| formula | case | functional | remark | stable charge from the valence band maximum to the conduction band minimum of GaN [e] |
|---|---|---|---|---|
| N dangling bond (two Si back-bonds) carrying added H in the interface region of Si₃N₄ on polar GaN | N-face (0001̄) GaN/a-Si₃N₄ interface 2, 1.8 Å into the Si₃N₄ | r²SCAN | one site in one model; shallow levels aren't counted; a lower structure may be missing; a form with H as a separate proton is probably lower | 0.00 |
| N-vacancy–2F complex near the interface of a HfO₂ overlayer on GaN(0001) | at a depth of 1.5 Å in GaN, measured from interface 1 between its Ga face (0001) and HfO₂ | HSE06 | one site in one model; shallow levels aren't counted; includes a wider rearrangement of the stack | 1 |
| a Ga dangling bond (backed by three N) with added H near the interface of SiO2 on the polar faces of GaN | 0.6 Å into the GaN from interface 1, the Ga face, (0001), of GaN against SiO2 | HISS | one site in one model; shallow levels aren't counted; a lower structure may be missing; a form with H as a separate proton is probably lower | 0.00 |